DFT results

## MgGaMoO4 in #74
r2SCAN+U results
formation energy: -2.37 eV atom⁻¹

## Sr3Mg2Ag7 in #166
r2SCAN meta-GGA results
formation energy: -0.21 eV atom⁻¹

## Cs3BO3 in #55
r2SCAN meta-GGA results
formation energy: -2.04 eV atom⁻¹

## Na4Sc3US8 in #166
r2SCAN meta-GGA results
formation energy: -1.93 eV atom⁻¹

## Ca4PtAu3 in #25
r2SCAN meta-GGA results
formation energy: -0.89 eV atom⁻¹

## Li3FeRhO5 in #2
r2SCAN+U results
formation energy: -1.76 eV atom⁻¹

## BaGd2Te4 in #62
r2SCAN+rVV10 results
formation energy: -1.82 eV atom⁻¹

## LaZrRh2 in #123
r2SCAN meta-GGA results
formation energy: -0.74 eV atom⁻¹

## Ag2GaSbS4 in #31
r2SCAN meta-GGA results
formation energy: -0.39 eV atom⁻¹

## Cs2USbS6 in #166
r2SCAN+rVV10 results
formation energy: -1.14 eV atom⁻¹

## K2CaNb2O7 in I4/mmm
r2SCAN meta-GGA results
formation energy: -2.85 eV atom⁻¹

## MgMn4S6 in #2
r2SCAN meta-GGA results
formation energy: -1.06 eV atom⁻¹

## Pb3Nb4O13 in #160
r2SCAN meta-GGA results
formation energy: -2.48 eV atom⁻¹

## BiRe3O12 in #161
r2SCAN meta-GGA results
formation energy: -1.64 eV atom⁻¹

## Ca4Mn3RuSi4 in #115
r2SCAN meta-GGA results
formation energy: -0.54 eV atom⁻¹

## LiPbMoF6 in #163
r2SCAN+U results
formation energy: -2.81 eV atom⁻¹